[r²SCAN] a-GaZnO (Ga:Zn = 1:5), O atom (bonded to 4 Zn; 3.71 Å from the defect) at interstitial H (charge +1; as a hydroxyl; nearest metals Zn at 2.4 Å, Zn at 2.6 Å, Zn at 3.1 Å, Ga at 3.1 Å and Zn at 3.1 Å) (remark: not checked against measurements; a learned potential made the glass; without the cell's charged background, about 0.2 eV higher per unit of positive charge; with the core hole its sign may differ): initial-state O 1s binding energy relative to the average for oxygen in the defect-free film = -0.01 eV, O 1s binding energy shift in the initial-state approximation, relative to the same atom without the defect = 0.01 eV
[r²SCAN+rVV10] Si(100)(2×1) with two H atoms per dimer (one on each Si), etch step (*Si)2(*SiH)Si• + CF4(g) → (*Si)2(*SiH)SiF + CF3(g) (the dangling bond taking F from CF4), cell area 1.18 nm²: zero-point energy correction to the barrier relative to the adsorbed reactant = -0.07 eV, zero-point energy correction to the TS energy with respect to the isolated reactants = -0.06 eV, ZPE correction to the reactant adsorption energy = 0.01 eV, zero-point energy correction to the reaction energy from separated reactants to separated products = -0.06 eV
[HSE06 on r²SCAN geometries] amorphous In-Ga-Zn-O (In:Ga:Zn = 2:1:2), Zn atom (bonded to 3 O; to 4 O without the defect; 1.54 Å from the defect) at an O vacancy with one H 2.2 Å away (charge -1; as H on metal; the missing O was bonded to 1 In and 3 Zn; the metals nearest to the vacant site are Zn at 1.5 Å, In at 1.9 Å, Zn at 2.4 Å, Zn at 2.5 Å and Zn at 3.7 Å) (remark: such values missed their lab check; a learned potential made the glass; metals trap two of the electrons, and in HSE06 such forms are almost never as stable as charge +1): C_Q(⁶⁷Zn) = 12.6 MHz
[transition-state theory on RPBE//r²SCAN+rVV10] hydroxylated monoclinic HfO2(001), with 7.6 bridging OH per nm², reaction O-H* + O-SiH(NMe2)2* → (O)2SiH(NMe2)* + HNMe2 (later ligand exchange; following O-H* + SiH(NMe2)3 → O-SiH(NMe2)2* + HNMe2; the grafted Si is bonded to one O of the surface), 1.06 nm² cell (remark: r2SCAN+rVV10 missed its lab check on barriers; a higher saddle may lie on the way; a lower path may exist): log₁₀(k/s⁻¹) for barrier crossing at 100 °C = 2.9, log₁₀(k/s⁻¹) for barrier crossing at 200 °C = 5.0, log₁₀(k/s⁻¹) for barrier crossing at 300 °C = 6.3, log₁₀(k/s⁻¹) for barrier crossing at 400 °C = 7.2
[HSE06 on r²SCAN geometries] amorphous Ga2O3, O atom (bonded to 2 Ga; to 3 Ga without the defect; 1.61 Å from the defect) at interstitial H (charge -1; as a hydroxyl; nearest metals Ga at 2.4 Å, Ga at 2.5 Å, Ga at 2.7 Å, Ga at 3.3 Å and Ga at 3.3 Å) (remark: such values missed their lab check; a learned potential made the glass; metals trap two of the electrons; includes a lasting rearrangement of the glass): ¹⁷O quadrupolar coupling constant C_Q = 4.95 MHz
[HSE06] 2H-aluminium nitride, C on the N site next to Be on the Al site (C_N–Be_Al), charge -1, spin 1/2, about C3v symmetry, nucleus: Al with 4 N at 1.89 to 1.90 Å, 4.79 Å from the atom with the most spin, mean of 3 alike (remark: the isotropic part lacks core polarization): isotropic hyperfine parameter a for ²⁷Al = 7.72 MHz, b(²⁷Al) = (A∥ − A_iso)/2 = 1.03 MHz
[LAK on r²SCAN+rVV10 geometries] γ-InSe (R3m) with Br on 6.25% of the Se sites (1.1×10²¹ cm⁻³), bulk layered crystal, periodic array of neutral dopants, site beside 3 In (in its layer's upper half, along z), at the undoped r2SCAN+rVV10 lattice, site symmetry 3m, no spin-orbit coupling (remark: not checked against measurements; another form is close in energy, and other methods may prefer it; its carriers are neither clearly free nor bound): computed mean energy of the majority-spin in-gap impurity band above the valence band maximum = 1.00 eV, computed onset of the in-gap majority-spin impurity band (VBM set to zero) = 0.56 eV, computed top of the majority-spin in-gap impurity band relative to the VBM = 1.17 eV, in-gap impurity band filling (majority spin) = 99 %, Br contribution to the majority-spin impurity band in the band gap = 10 %, in-gap IB weight on the NN atoms of Br (majority spin, ↑) = 38 %
[rev-vdW-DF2] surface reaction N2H4(ads) → 2 NH2(ads) on Mo(321) with N(CH3)2 preadsorbed at a coverage of 3.6 nm⁻², supercell area of 1.11 nm² (remark: this method missed its lab check on clean surfaces' barriers; any barrier to entering the layer is left out): transition-state energy referenced to the vapor-phase reactant = -0.78 eV
[HSE06] hafnium zirconate (space group Pc), O-site vacancy next to La on the Zr site (V_O–La_Zr), O site, 1 Hf + 2 Zr neighbours at a mean 2.11 Å, net moment 0 μB at charge -1 and 1 μB at charge -2 (remark: one charge is never the lowest (negative U); such energies were too low in their lab check): E_opt (vertical), electron photoionization to the conduction band from charge -2 = 1.23 eV
[LDA] polar o-HfO2 with 6.25% of the cations replaced by Y and 1.56% of the O sites left vacant as compensation, Hf30Y2O63 SQS (one configuration), (001) film strained biaxially by -3%, collective polarization reversal, o-t-o path (remark: the same calculation in r2SCAN+rVV10 missed its lab check; real films switch at far lower fields): theoretical intrinsic coercivity from the steepest slope of the polarization-reversal path, forward = 13.1 MV/cm, homogeneous-switching coercive field from the path's steepest slope, backward = 10.9 MV/cm
[ωB97M-V/C-PCM//B3LYP-D4] Si–N bond-breaking reaction between H2F3⁻ and a cluster mimicking silicon nitride (Si(OH)2F-NHSiH3) under aqueous conditions, 3 additional explicit water molecules, 1 M etchant, associative mechanism (remark: this method missed its lab check): Gibbs energy change ΔG for forming the prereaction complex from the separated reactants at 25 °C = 8.7 kJ mol⁻¹, free energy of TS1 (Si–F formation with H transfer) relative to the isolated reactants at 25 °C = 51.0 kJ mol⁻¹, ΔG(separated reactants → intermediate adduct) at 25 °C = -8.1 kJ mol⁻¹, Gibbs free energy of TS2 (Si–N bond cleavage) relative to the separated reactants at 25 °C = -3.5 kJ mol⁻¹, Gibbs free energy of the product complex relative to the separated reactants at 25 °C = -22.3 kJ mol⁻¹
[r²SCAN with half a core hole] amorphous In-Ga-Zn-O (In:Ga:Zn = 1:1:2), O atom (neighbours Ga at 1.84 Å (which has 4 O), Zn at 1.91 Å (4 O), Zn at 1.93 Å (4 O)), defect-free quenched configuration #5, spectral broadening 1 eV, measured ZnO peak used as the energy calibration standard (remark: not checked against measurements; a learned potential made the glass): maximum cross section σ_max of the sole O K-edge absorption peak = 1.18 Mb
[r²SCAN] amorphous In-Ga-Zn-O (In:Ga:Zn = 5:1:6), O atom (bonded to 2 In and 1 Zn; to 2 In and 2 Zn without the defect; 2.73 Å from the defect) at an O vacancy with one H 2.5 Å away (charge -1; as H on metal; the missing O was bonded to 2 In and 2 Zn; the metals nearest to the vacant site are In at 1.6 Å, In at 1.9 Å, In at 2.5 Å, Zn at 2.5 Å and Zn at 2.8 Å) (remark: such values missed their lab check; a learned potential made the glass; it may ionize in a larger cell; metals trap two of the electrons, and in HSE06 such forms are almost never as stable as charge +1; includes a lasting rearrangement of the glass): ¹⁷O quadrupolar coupling constant C_Q = 2.52 MHz, quadrupolar asymmetry = 0.40
[r²SCAN] B1 magnesium monoxide, Hf on the Mg site (Hf_Mg), total spin moment of 1 μB in the +1 charge state and 2 μB in the 0 charge state (remark: such values missed their lab check): structural relaxation energy of the q = +1 state from the atomic positions of the q = 0 state = 1.21 eV, SHR in charge state +1, from the geometry of charge state 0 = 19, energy of the effective phonon mode at charge +1, 1D configuration coordinate for the +1/0 transition = 56 meV, energy of the effective phonon mode at charge 0, 1D configuration coordinate for the +1/0 transition = 58 meV, PL FWHM (0 K, hole capture, initial charge 0) = 0.67 eV
[PBE0-D3(BJ)//ωB97X-D3(BJ)] intermediate of the gas-phase reaction HfCl4 + Si(OH)3(Si(OH)3) → Hf(Si(OH)3)Cl3 + SiCl(OH)3, singlet, whose only reacting bonds are the old Si-Si and the new Si-Cl, off the path; second reactant: a molecular model of an oxygen vacancy, which is an Si-Si bond; surface modeled: silica (remark: not checked against measurements): relative enthalpy at 298 K (vs. separated reactants) = -96.8 kJ mol⁻¹
[PBEsol on r²SCAN geometries] NiSi2 (space group Fm-3m), Ti on Si's site (remark: not checked against measurements): dissolution energy of Ti with elemental bulk Ti and Si as reference states = -0.40 eV